Computed values

H/Ir(100) with 10.2 H atoms nm⁻² adsorbed on the originally clean surface, 1.18 nm² cell by r2SCAN+rVV10 (remark: from a provisional projection) -> mean ICOHP of the intact back bonds to Ir before the modification (surface Ir bonded to 1 H of the added atoms) -1.62 eV, mean ICOHP of the intact back bonds to Ir after the modification (surface Ir bonded to 1 H of the added atoms) -1.52 eV